Computed values

monoclinic NaSbS2
functional: HSE06, on the structure from r2SCAN
ion-clamped dielectric constant from the HSE06 hybrid functional: 6.56

CaBiHg2F7 [P1]
functional: HSE06, on the structure from r2SCAN
ion-clamped dielectric constant from the HSE06 hybrid functional: 2.93

NaB2AsO6 [P-31c]
functional: HSE06, on the structure from r2SCAN
ion-clamped dielectric constant from the HSE06 hybrid functional: 2.86

SrCa2Cl6 [P-31m]
functional: HSE06, on the structure from r2SCAN+rVV10
ion-clamped dielectric constant from the HSE06 hybrid functional: 2.59

cryolite-type Na3LuF6
functional: HSE06, on the structure from r2SCAN
ion-clamped dielectric constant from the HSE06 hybrid functional: 1.90

MgCdSi2As4 [I-4]
functional: HSE06, on the structure from r2SCAN+rVV10
ion-clamped dielectric constant from the HSE06 hybrid functional: 9.44

KCaLu(CN2)F4 [Pnma]
functional: HSE06, on the structure from r2SCAN
ion-clamped dielectric constant from the HSE06 hybrid functional: 2.33

NaAlSi3O8 [C2]
functional: HSE06, on the structure from r2SCAN
ion-clamped dielectric constant from the HSE06 hybrid functional: 2.16